Simulation summary

Calculations on an O atom (bonded to 4 Zn; 2.52 Å from the defect) at an O vacancy holding two H (charge +2; as one H on metal and a hydroxyl; the missing O was bonded to 4 Zn; nearest metals Zn at 1.7 Å, Zn at 2.0 Å, Zn at 2.2 Å, Zn at 2.6 Å and In at 3.1 Å) in non-crystalline In-Zn oxide of metal composition In:Zn = 1:5 with r2SCAN (remark: not checked against measurements; a learned potential made the glass; includes a lasting rearrangement of the glass; without the cell's charged background, about 0.2 eV higher per unit of positive charge; with the core hole its sign may differ) yield a ΔEB(O 1s, initial state) with respect to the pristine-film O average of 0.19 eV and an O 1s binding energy shift in the initial-state approximation, relative to the same atom without the defect of 0.36 eV.